bixbyite In2O3 [Ia-3], Cu migration by the interstitial mechanism, path: the lowest for long-range travel, charge +2 | DFT-PBEsol (remark: not checked against measurements) | Em 0.25 eV
titanium trialuminide (TiAl3) [I4/mmm], silver diffusion by exchange with a vacancy, on Al's site, paired with a vacancy of Al | optB86b-vdW on r2SCAN geometries (remark: not checked against measurements; activation energies built on it missed their lab check) | barrier to migration parallel to the (001) plane 1.12 eV | upper bound on the migration barrier for three-dimensional diffusion 1.72 eV | E_saddle,max (solute hops) − E_min (solute–vacancy pair) 1.12 eV
trinickel silicide (Ni3Si) [Pm-3m], nickel–silicon divacancy | RPBE (remark: the same calculation in r2SCAN missed its lab check on diffusion in compounds; uses lower magnetic states in which it wasn't relaxed) | Em 0.71 eV | sum of defect formation energy and migration barrier, stoichiometric crystal at 300 °C 3.94 eV | Em relative to the lowest metastable minimum on the path 0.65 eV
the Si adatom on Si-terminated FeB-type HfSi(110), top atoms shifted to the lowest form found in the cut's own cell | RPBE (remark: the same calculation in r2SCAN missed its lab check on pure metals' adatoms; a lower path may exist; uses lower magnetic states in which it wasn't relaxed) | migration energy barrier in the [001] direction 0.77 eV | Q∥ (E_f + Em) for diffusion parallel to [001], stoichiometric crystal at 300 °C 1.01 eV | hopping barrier across [001] 1.18 eV | total activation energy of diffusion (E_form + E_mig), direction perpendicular to [001], stoichiometric crystal at 300 °C 1.43 eV
tantalum disilicide (TaSi2) [P6222], lithium diffusion by exchange with a vacancy, on Si's site, paired with a vacancy of Si | RPBE on r2SCAN geometries (remark: not checked against measurements; a lower, disordered structure isn't counted; activation energies built on it missed their lab check) | activation energy for migration in the [001] direction 0.63 eV | upper bound on the migration barrier for three-dimensional diffusion 1.29 eV | E_saddle,max (solute hops) − E_min (solute–vacancy pair) 0.27 eV
the Hf vacancy on Al/Hf-terminated CrB-type HfAl(111), ideal cut, lowest-energy termination | DFT-PBEsol (remark: the same calculation in r2SCAN missed its lab check on pure metals' adatoms; its lowest form is Al vacancy plus Al on Hf's site) | migration energy barrier in the [10-1] direction 1.72 eV | Q∥ (E_f + Em) for diffusion parallel to [10-1], stoichiometric crystal at 300 °C 2.49 eV | ETS − E(lowest metastable state) on the migration path along [10-1] 1.53 eV
Rh [Fm-3m], Al migration by the vacancy mechanism, path: the lowest for long-range travel, on Rh's site, paired with a vacancy of Rh | DFT-r2SCAN | Em 1.62 eV
diffusion of the Ti self-interstitial along the (131) twin boundary in C54 TiSi2, with a the shortest axis and c the longest | RPBE (remark: not checked against measurements; a path might leave an antisite behind) | energy barrier to migration along [10-1] 1.55 eV
Al1 C1 Ti2 [P63/mmc], interstitial ruthenium (Ru(i)) diffusion | HSE06 on r2SCAN geometries (remark: not checked against measurements; a hybrid on so coarse a k-mesh is unreliable in a metal) | barrier to migration parallel to the (001) plane 0.63 eV
Al1 N2 Ti1 [I41/amd], interstitial molybdenum (Mo(i)) diffusion, an ordered alloy | HSE06 on r2SCAN geometries (remark: not checked against measurements; a lower path may be missing; a hybrid on so coarse a k-mesh is unreliable in a metal) | Em (3D) 2.23 eV
the Si vacancy on Si-terminated CrB-type LuSi(110), ideal cut, lowest-energy termination | DFT-PBEsol (remark: the same calculation in r2SCAN missed its lab check on pure metals' adatoms; a lower path may exist; uses lower magnetic states in which it wasn't relaxed) | migration energy barrier in the [001] direction 0.87 eV | Q∥ (E_f + Em) for diffusion parallel to [001], stoichiometric crystal at 300 °C 1.32 eV | hopping barrier across [001] 2.23 eV | total activation energy of diffusion (E_form + E_mig), direction perpendicular to [001], stoichiometric crystal at 300 °C 2.68 eV
diffusion of the Si self-interstitial along the coincidence interface of tetragonal MoSi2(110) with Ti(0001), matched at 4:9 surface cells, rotated by 0.1°, Ti strained by 2.8% and 2.5% | DFT-PBEsol (remark: the same calculation in r2SCAN missed its lab check; an idealized interface; metastable, as the host can rebuild around the defect; the defect probably lies lower away from the interface) | energy barrier to migration along [-111] 0.96 eV | in-plane migration barrier perpendicular to [-111] 0.96 eV | minimum migration barrier over directions, relative to the bulk value 0.55 eV | migration barrier in the easiest direction minus the bulk's, plus the segregation energy -4.66 eV
diffusion of the interstitial H along the Σ13 (510)[001] symmetric tilt grain boundary in diamond-cubic Si, charge +1 | DD-PBE0 (remark: not checked against measurements; no finite-size charge correction) | energy barrier to migration along [001] 0.85 eV | energy barrier to migration along [1-50] 0.86 eV | minimum migration barrier over directions, relative to the bulk value 0.39 eV
the Sc vacancy on Al/Sc-terminated C15 Al2Sc(110), ideal cut, lowest-energy termination | DFT-PBEsol (remark: the same calculation in r2SCAN missed its lab check on pure metals' adatoms; this ideal face wouldn't be stable in equilibrium) | migration energy barrier in the [-110] direction 1.02 eV | Q∥ (E_f + Em) for diffusion parallel to [-110], stoichiometric crystal at 300 °C 1.57 eV
A-lanthanum sesquioxide, diffusion of lanthanum-site magnesium via lanthanum vacancies, path: the lowest for long-range travel within one plane, charge -4 | DD-r2SCAN (remark: the pair may not be bound; not checked against measurements) | Em 1.53 eV
Rh(ads) on the MnP-type RhSi(001) surface (Si termination), ideal cut, lowest-energy termination | DFT-PBEsol (remark: the same calculation in r2SCAN missed its lab check on pure metals' adatoms; its lowest form is Si vacancy plus Si adatom plus Rh adatom; may depend on the cell's size; may not be converged with the cell's size; this ideal face wouldn't be stable in equilibrium) | migration energy barrier in the [010] direction 0.73 eV | Q∥ (E_f + Em) for diffusion parallel to [010], stoichiometric crystal at 300 °C 1.01 eV | energy difference ΔE (saddle point minus unreconstructed defect) for the [010] migration path 0.64 eV